Formula  Space group  System  Theory  Remark  Volume [Å³/atom]
VMoN2  P4/mmm  -  DFT (PBEsol)  -  9.3
InY4N5  Immm  -  PET-OMat-S (machine-learned potential)  -  14.4
NiLa2SiO6  P4/mmm  6 GPa  DFT (PBEsol)  not the ground state  10.5
KLaRu2O6  I-42m  -  r2SCAN meta-GGA  -  12.1
SnLiS3  P4mm  -  MACE-MPA-0 (machine-learned potential)  -  24.1
MnPS3  C2/m  -1.5% [100] uniaxial strain  rev-vdW-DF2  -  19.8
Ga2InAsSb2  I-4m2  -  DFT (PBE)  -  29.9
Ga2Al7P3As6  Cm  -  PET-OMAD-S (machine-learned potential)  -  22.0